Calculated properties

compound  space group  system  functional  formation energy [eV]
CuKS  P6$_{3}$/mmc, No. 194  neutral vacancy on the potassium sublattice (V$_{\mathrm{K}}$), 24-atom cell, from the pure elements  DFT (PBEsol)  1.5